Simulation summary

Calculations on CuGeF4 (C2/c) (at 6 GPa) with AM05 yield a highest spin magnetic moment among all atomic sites of 0.635 μ_B.
With SevenNet-0 (machine-learned potential), we obtain for Pd8Ta (I4/mmm) a mean atomic volume of 15.6 A^3/atom.
Calculations on Fe3MnHf2 (R-3m) with DFT-PBEsol yield a mean atomic volume of 13.5 A^3/atom.
With mBJ, we obtain for CsK2RhO2 (I4/mmm) a net spin moment of 0.33 μ_B/atom.
Calculations on ZrIrSi (Pnma) with DFT-PBEsol yield a formation energy of -1.17 eV/atom.
With DFT-r2SCAN, we obtain for alpha-gallium(III) oxide (under +2.25% shear between [0001] and [11-20]) a strain energy per atom of 1.385 meV atom⁻¹ and a shearing stress (τ) of 1.995 GPa.
Calculations on InPd2Ce (Fm-3m) with optPBE-vdW (remark: doubtful: the cell is unstable against strain in DFT) yield a shear modulus (VRH average) of 7.07 GPa, a VRH Young's modulus of 20.69 GPa, a c11 of 130.7 GPa, a c12 of 73.54 GPa, a c44 of 1.23 GPa and a Poisson's ratio (Hill) of 0.463.
Calculations on AgTeO3 (P21/m) with DFT-r2SCAN yield a harmonic average of the effective mass of holes over crystal directions of 2.548 m_0.
With r²SCAN+rVV10, we obtain for Ca3Ag2Sn2Sb4 (P-3m1) a DOS near E_F (about ±0.4 eV) of 0.151 states/eV per atom.
With DFT-PBEsol, we obtain for Pt6FeW (P4/mmm) a ρ of 19.90 g/cc, a mean distance to the closest neighbouring atom of 2.737 Å, an a-axis length of 5.506 Å, a c-axis lattice parameter of 3.881 Å and a mean distance between the platinum site and the 12 closest atoms of 2.750 Å.
Calculations on ZnMg2BN3 (I4/mmm) with DFT (LDA) yield a mean atomic volume of 10.2 A^3/atom.
Calculations on KAsHf2O6 (Amm2) (at 9 GPa) with DFT-PBEsol yield a harmonic average of the effective mass of holes over crystal directions of 1.743 m_0.
Calculations on Li2Ge2Te3 (C2/m) with PET-MAD-S 1.6 (machine-learned potential) yield a formation energy of -0.44 eV/atom.
With MS-PBEl, we obtain for Li2Au (Pnma) a mean atomic volume of 15.1 A^3/atom.
With SevenNet-0 (machine-learned potential), we obtain for PbCoRhTi (F-43m) (remark: not the ground state) a lowest zone-centre optic mode frequency (negative when imaginary) of 70.80 cm-1.
With PBEsol0, we obtain for CuSr2N2O8 (C2/m) a highest spin magnetic moment among all atomic sites of 0.693 μ_B and a median optical excitation energy of 13.88 eV.